Calculated properties

At the ωB97X-D3(BJ) level, the homogeneous gas reaction MoOCl4 + GeH2 → MoO(GeH2Cl)Cl3 (bond insertion) shows a partial charge on the product's molybdenum atom (Hirshfeld scheme) of 0.70 e and a partial charge on the product's germanium atom (Hirshfeld scheme) of 0.21 e.
According to r²SCAN-D4/SMD//B3LYP-D4, the aqueous cleavage of the Si-Br bond of Si(SiH3)3-Br (a cluster model of silicon after a halogen's etch) by HF2⁻ (2 further explicit waters, etchant at 1 mol/L, associative path) (remark: this method missed its lab check; rough, as its top isn't a saddle) has an activation free energy at 25 °C (largest rise from the reactants or any earlier minimum) of 29.5 kJ mol⁻¹ and a log10 of the per-bond transition state theory rate in s⁻¹ at 25 °C in 1 M etchant of 7.6.
According to LAK on r²SCAN geometries, an O atom (bonded to 1 In, 2 Ga and 1 Zn; 2.43 Å from the defect) at an O vacancy holding two H (charge 0; as two H on metals; the missing O was bonded to 1 In, 1 Ga and 1 Zn; nearest metals Ga at 1.7 Å, Zn at 2.1 Å, In at 2.3 Å, Ga at 3.3 Å and Ga at 3.7 Å) in amorphous In-Ga-Zn-O (In:Ga:Zn = 1:4:1) (remark: such values missed their lab check; a learned potential made the glass) has a C_Q (e²qQ/h) of ¹⁷O of 3.55 MHz.
At the r²SCAN on r²SCAN+rVV10 geometries level, a surface Cu atom (bonded to 9 Cu, and to O of the adsorbate; 0.1 Å above the adsorbate-free surface's top heavy atom; one of 3 alike) beside intact adsorbed Ti(OiPr)4 on clean Cu(111) surface (at a coverage of 0.67/nm²) shows a ground-state QTAIM charge of Cu of 0.11 e and a QTAIM charge of Cu in the presence of the core hole, including the hole's charge of 0.60 e.
At the HSE06 level, the fluorine-on-oxygen substitutional defect in Ga2O3 (amorphous) (at the oxygen site whose three bonds to gallium measured 1.86, 1.86 and 1.91 Å before defect formation) (remark: a learned potential made the glass; not checked against measurements; one site in one model) shows a Fermi level, counted upwards from the conduction band minimum, at which the ion takes two electrons and parts into a neutral O vacancy and a distant ion (charge +1) of -0.31 eV.
At the harmonic transition-state theory on rev-vdW-DF2 level, the dissociation of adsorbed RhCl(PF3)2 into adsorbed Rh(PF3)2 and Cl on Rh(100) (remark: this method missed its lab check on barriers; a ligand is bound by another atom than usual; it probably has a faster way to split) shows a log10(k_rev/s⁻¹) at 300 °C, per site at unit coverages of 7.6.
At the r²SCAN+rVV10 level, the etch step (*N)Si(OH)3 + H2O(g) + H2O(g) → *NH + H2O(g) + Si(OH)4(g) (H2O breaking the last Si-N back bond, with a second H2O as the proton's relay; once the site has reacted with 2 H2O) on β-Si3N4(0001) slab capped with 6.0 NH2/nm² and 6.0 NH/nm² (1.50 nm² surface cell) shows a position of the slab's highest filled level prior to reaction, with the vacuum level set to zero of -4.63 eV, a LUMO level of the slab before the etch step (E_vac = 0) of -0.66 eV, an E_HOMO of the reacted slab (E_vac = 0, any gas product removed) of -4.28 eV and a lowest unoccupied energy level of the slab relative to vacuum after the reaction step and removal of any gaseous product of -0.56 eV.
According to r²SCAN+rVV10, wurtzite AlN alloyed with Be and Ti at 25% and 25% of the cation sites, respectively (zero stress, one Al24Be12Ti12N48 SQS supercell, coherent switching path through the planar layered-hexagonal structure) (remark: not checked against measurements) has a switching barrier Eb of 106.2 meV per formula unit, an energy difference between the reversed and initial states at fixed dopant positions of 7.6 meV per formula unit and a half of the polarisation reversal 2P_s along the c-axis of 120.5 μC cm⁻².
At the ωB97M-V/SMD//B3LYP-D4 level, HF-mediated Si–O bond scission in aqueous Si(OH)3-OAl(OH)2(H2O) (a molecular model of aluminum silicate) (1 M etchant, 3 more waters treated explicitly, associative channel) (remark: this method missed its lab check; the metal has fewer neighbors than in many solids, so may react far more easily than its film; the metal may hold too few waters; forms with a further bridge, which can be much lower, were left out) shows a gas-phase electronic contribution to ΔG‡ at 25 °C of -40.6 kJ mol⁻¹, a continuum solvation contribution to the Gibbs energy of activation at 25 °C of 70.3 kJ mol⁻¹, a ZPE contribution to ΔG‡ at 25 °C of 3.3 kJ mol⁻¹, a thermal enthalpy contribution to ΔG‡ at 25 °C of -6.4 kJ mol⁻¹ and a −TΔS‡ at 25 °C of 17.4 kJ mol⁻¹.
According to harmonic transition-state theory on rev-vdW-DF2, dissociation of adsorbed CuCl into Cu and Cl on the Al-terminated (001) surface of θ-CuAl2 at a precoverage of 5.5 Cu per nm² (surface cell area 1.46 nm²) (remark: this method missed its lab check on clean surfaces' barriers; the surface itself rearranges; an adsorbed state may be short-lived; the layer has a lower arrangement that the search missed; the layer rearranges into a lower form than its reference; a lower path, on which other bonds change too, may exist) has a log10(k_rev/s⁻¹) at 300 °C, per site at unit coverages of 6.6.
At the r²SCAN level, Be migration by the interstitial mechanism in zinc-blende GaAs [F-43m] (path: the lowest for long-range travel, charge +2) (remark: this method missed its lab check) shows an activation volume for migration (positive when the barrier increases with pressure) of -0.7 Å^3, a rate of change of the diffusion barrier with equibiaxial tensile strain in the (001) plane, lowest value over orientations of -3 meV/%, a strain derivative of the migration barrier for biaxial strain in the (001) plane (tensile positive), maximum over orientations of 7 meV/%, a minimum strain derivative of the migration barrier over orientations, uniaxial stress along [110] (tensile strain positive) of -18 meV/% and a maximum strain derivative of the migration barrier over orientations, uniaxial stress along [110] (tensile strain positive) of 17 meV/%.
According to RPBE at r²SCAN's lattice, H in an interstitial position (H_i) in zincblende zinc sulfide [#216] (q = -1, C2v) has a ⟨d(H–Zn)⟩ (defect H, 2 neighbors, 64-site cell, 1 k-point) of 1.810 Å.
At the BEEF-vdW on rev-vdW-DF2 geometries level, an ordered monolayer of the carboxylic acid C5H10O2 (R-COOH → RCOO* + H*, R = butyl, H* on a surface anion) on unmodified RuO2 (110) surface (remark: this kind of calculation missed its lab check; r2SCAN+rVV10's magnetism here may be an artefact; at one density or more, not every molecule is bonded to the surface; at one density or more, protons moved, so the layer isn't quite the equation's product; at one density or more, without spin, though the layer may be magnetic) shows a SAM packing density with the lowest energy per adsorbate (2.55 vs 3.4 vs 5.1) of 2.55 molecules/nm².
According to HSE06 (relaxed in HSE06), self-trapped holes (a peroxide at charge +2) in amorphous Ga-Zn oxide (Ga:Zn = 1:1) (located within a few Å of an O atom contributing to the VBM, whose bonds were originally 1.85 Å to Ga and 1.92 and 2.04 Å to Zn, εF at the CBM, relative to the defect-free host) (remark: a learned potential made the glass; not checked against measurements, and a related check on crystals missed; one site in one model; a lower form of another sort isn't counted) has an E^f (q = +1) of 2.58 eV.
According to DD-RSH-CAM, Zr on the Zn site (Zr_Zn) in MgZnSe2 [#115] (alloy with ordered site occupancies) has an emission bandwidth at 300 K for hole capture by a center of charge +1 of 0.36 eV.
According to ωB97M-V//ωB97X-D3(BJ), the gas-phase protolysis NbH3Cp2 + CH3OH → NbH2(CH3O)Cp2 + H2 has a κ_Eckart (highest TS, 100 °C) of 1.4, a κ_Eckart (highest TS, 200 °C) of 1.2, a κ_Eckart (highest TS, 300 °C) of 1.2 and a κ_Eckart (highest TS, 400 °C) of 1.1.
At the r²SCAN ΔSCF on r²SCAN+rVV10 geometries level, an N atom (bonded to 2 C and Si) of intact adsorbed SiH3(NEt2) on H/Ru(0001) (1 ML, fcc hollow) (at a coverage of 0.99/nm²) (remark: its lab check passed, but had no case like this) shows an EB(N 1s) (EF = 0, calibrated to one experimental line) of 398.15 eV.
According to PBEsol, the band of the Si-H stretch of SiH bonded to four Mo (one mode per cell) at the reacting site after the step SiH2* → SiH* + H* (earlier: SiH4 dissociates at its bond to H, then the fragment gives H to the face) on clean Mo(110) surface (cell area 1.1 nm²) (remark: the product may have lower forms) has a ⟨d⟩ of the stretching bonds of 1.506 Å.
According to HSE06, Ca on the Zr site (Ca_Zr) in monoclinic zirconia [#14] (charge -1, spin 1/2, about C1 symmetry, nucleus: Zr with 7 O at 2.03 to 2.31 Å, 4.55 Å from the atom with the most spin) (remark: this charge is never the stable one; the isotropic part lacks core polarization) has an anisotropic component (A∥ − A_iso)/2 of the ⁹¹Zr hyperfine tensor of -0.39 MHz.
At the r²SCAN level, N on O's site next to Sc on Mg's site in MgO [Fm-3m] (in its lowest form at each charge) (remark: the supercell may bias an open shell's anisotropy; not checked against measurements) shows a lowest principal value of the elastic dipole tensor for q = +1, EF = E_VBM (positive = expansive) of 4.3 eV, a P2 (principal elastic dipole components ordered P1 ≤ P2 ≤ P3, positive = expansive), q = +1, EF = E_VBM of 8.5 eV and a largest principal elastic dipole component, q = +1, Fermi level referenced to and set at the VBM (positive sign for lattice dilation) of 10.9 eV.
At the DD-RSH-CAM level, Ni on the Y site (Ni_Y) in trigonal yttrium oxyfluoride (remark: less sure for a partly filled d or f shell; the host's gap may be too wide; this method missed its lab check) shows an acceptor ionization energy (0/-1) of 2.78 eV, an E_CBM - E(0/-1) of 5.75 eV, an E(-1/-2) - E_VBM of 7.14 eV and an E_CBM - E(-1/-2) of 1.38 eV.
At the rev-vdW-DF2 level, Ni(CO)* → Ni* + CO* on the Si-terminated NiSi2(111) surface with 10.4 Si nm⁻² preadsorbed (surface cell area 1.15 nm²) (remark: this method missed its lab check on clean surfaces' barriers; the surface itself rearranges) shows an activation energy from the adsorbed reactant of 1.37 eV and an ETS − E(separately adsorbed products) of 0.14 eV.
According to PBEsol on HSE06 geometries, Mo on the Ti site (Mo_Ti) in rutile titanium dioxide [#136] (charge +1, spin 1/2, about Cs symmetry, nucleus: O with 1 Mo at 1.96 Å and 2 Ti at 1.97 to 2.01 Å, 1.96 Å from the atom with the most spin, mean of 2 alike) (remark: its structure isn't quite that of the measured centre) has a ¹⁷O A_iso of 2.57 MHz, an anisotropic part b of the ¹⁷O hyperfine interaction (A∥ = a_iso + 2b) of -6.29 MHz, an eQV_zz/h at the ¹⁷O nucleus of -1.33 MHz and a N↑ − N↓ in the atom's Voronoi cell of 0.042 electrons.
At the CCSD(T) with measured sublimation enthalpies level, the reaction WOCl4(g) + 3 SiH(CH3)3(g) → W(s) + 5/2 SiCl(CH3)3(g) + 1/2 SiCl3CH3(g) + CO(g) + 3 H2(g) shows a reaction enthalpy at 298 K of -1.33 eV.
At the harmonic transition-state theory on RPBE//rev-vdW-DF2 level, the reaction TiF4* → TiF3* + F* on Si/Ti-terminated C54-TiSi2(131) (axes a < b < c) (remark: the barrier may be too low, as DFT didn't follow the whole path) shows a log₁₀ of the forward rate constant kf (s⁻¹) at 200 °C of 10.7, a log₁₀ of the forward rate constant kf (s⁻¹) at 300 °C of 11.0, a log₁₀ of the forward rate constant kf (s⁻¹) at 400 °C of 11.3, a log10(k_rev/s⁻¹) at 300 °C, per site at unit coverages of 2.8 and a log10 of the reactive uptake coefficient per gas-surface collision at T = 300 °C of 0.0.
According to rev-vdW-DF2, the band of the bend of OH bonded to Hf (one mode per cell) at the reacting site before the step O-H* + Ru(EtCp)(dmpd) → O-Ru(EtCp)* + Hdmpd (dmpd = 2,4-dimethylpentadienyl) on HfO2(-111) (monoclinic, hydroxylated, terminal OH 2.3/nm², bridging OH 2.3/nm²) (cell area 1.3 nm²) (remark: such values missed their lab check in r2SCAN+rVV10) has a harmonic vibrational wavenumber ν̃ of 680 1/cm.
At the r²SCAN+rVV10 level, the etch step *GaCl2 + Cl2(g) → *GaCl2-Cl + Cl (on 1 N), where Cl is shared with Ga (Cl2 splitting its Cl-Cl bond; once the site has reacted with 2 Cl2) on unpassivated GaN(10-10) surface (0.99 nm² surface cell) (remark: the reference surface relaxed to a lower form; the saddle covers only a later part of the step; the site starts with other ligands than the equation's; charges from the smooth valence density) shows a Bader effective charge of the reacting Ga atom at the reaction's saddle point of 1.59 e and a Bader effective charge of the reacting N atom at the reaction's saddle point of -1.13 e.
At the r²SCAN+rVV10 level, the reaction Ti-O + NH3 → Ti-NH2 + H-O of one molecule with one Ti-O bond in glassy TiSi2O6 (min. found across such bonds) (remark: this method missed its lab check on reaction energies; a learned potential made the glass; the search is unsure in glasses with a metal) shows an energy change on reaction, starting from the free gas and the gas-free glass (negative when favoured) of -1.06 eV.
At the ωB97X-D3(BJ) level, the gas-phase ligand exchange Ir(acac)(cod) + SiH3N(CH3)2 → Ir(N(CH3)2)(cod) + SiH3OC(CH3)(CHC(CH3)(O)) (acac: acetylacetonate, cod: 1,5-cyclooctadiene) shows an Ir–O interatomic distance for the bond that reacts in the first reactant of 2.06 Å, a MBO of the reacting Ir–O bond in reactant 1 of 0.87, a first reactant's Hirshfeld charge on iridium of 0.20 e, a bond distance d(Si–N) (reactant 2, reacting bond) of 1.72 Å, a Si–N Mayer bond order in the second reactant (reacting bond) of 1.11 and a charge on the silicon centre in the second reactant by Hirshfeld partitioning of 0.34 e.
According to RPBE ΔSCF on r²SCAN+rVV10 geometries, a Cl atom (no bond to the surface; accepting 3 H bonds from N) of reacted HCl (split into Cl (with no bond to the surface) and H (on N)) on TiN(111), with a full layer of NH in the places of the next N (coverage 1.08 per nm²) (remark: its lab check passed, but had no case like this; an idealized termination; other products may be lower) has an EB(Cl 2p3/2) (EF = 0, calibrated to one experimental line) of 197.03 eV.
According to r²SCAN, an O atom (neighbours Ga at 1.80 Å (which has 3 O), Ga at 1.89 Å (4 O); 1.94 Å from the defect) at an O vacancy with one H 3.7 Å away (charge 0; as H on metal; the missing O was bonded to 3 Ga; the metals nearest to the vacant site are Ga at 1.8 Å, Ga at 1.9 Å, In at 2.7 Å, Ga at 2.9 Å and Ga at 3.8 Å) in non-crystalline In-Ga oxide of metal composition In:Ga = 1:2 (remark: a learned potential made the glass; this form is never the stable one in HSE06) has a s-orbital spin population in the atom's PAW sphere of 0.010 electrons and a p-projected spin density integrated over the atomic PAW sphere of 0.051 electrons.
According to ωB97M-V/SMD//B3LYP-D4, the second transition state in the aqueous oxidation of the Si-P bond of SiH2(OH)-PH2 (a cluster model of phosphorus-doped silicon) by H2O2 with F⁻ (3 further explicit waters, etchant at 1 mol/L, its parts already together, multistep oxidation; at this point: P-O forms, Si-P breaks, O-O breaks and 2 H transfers) has a Si-P Wiberg bond order (bond to the leaving group) of 0.60, an IAO partial charge of the central Si of 1.14 e and an IAO partial charge of the leaving phosphorus atom of -0.30 e.